With r²SCAN+rVV10, we obtain for Va_Co^{0} in Sc4RuCo (I422) (simulation box of 24 atoms) an electronic density of states near the Fermi level (within about 0.4 eV) of 1.002 states/eV per atom.
With r²SCAN+SOC, we obtain for Sr7Bi3O2 (I4/mmm) an electronic density of states near the Fermi level (within about 0.4 eV) of 0.424 states/eV per atom.
With DFT-PBEsol, we obtain for Ba4ZnO (Cmcm) an electronic density of states near the Fermi level (within about 0.4 eV) of 0.946 states/eV per atom.
Calculations on C_i^{0} in TiTaPt2Al4 (Pmm2) (simulation box of 32 atoms) with DFT-r2SCAN yield an electronic density of states near the Fermi level (within about 0.4 eV) of 0.525 states/eV per atom.